We ran DFT-r2SCAN on Si (Fd-3m) (sheared along [001] on (110), cell otherwise free to relax) and found that its interatomic distance of the Si-Si neighbours stretched most by the load at 0% strain in shear is 2.356 Å, its interatomic distance of the Si-Si neighbours stretched most by the load at 1.4% strain in shear is 2.363 Å, its interatomic distance of the Si-Si neighbours stretched most by the load at 3.5% strain in shear is 2.376 Å, its interatomic distance of the Si-Si neighbours stretched most by the load at 7% strain in shear is 2.399 Å, its interatomic distance of the Si-Si neighbours stretched most by the load at 10.5% strain in shear is 2.423 Å and its interatomic distance of the Si-Si neighbours stretched most by the load at 14% strain in shear is 2.449 Å.
We ran DFT-r2SCAN on CoSi₂ (Fm-3m) (CaF2 prototype, biaxial strain εxx = εyy > 0 with σzz = 0, z normal to (111)) and found that its length of the most stretched Si–Si bond at 0% biaxial strain is 2.656 Å, its length of the most stretched Si–Si bond at 0.8% biaxial strain is 2.680 Å, its length of the most stretched Si–Si bond at 2% biaxial strain is 2.716 Å and its length of the most stretched Si–Si bond at 4% biaxial strain is 2.773 Å.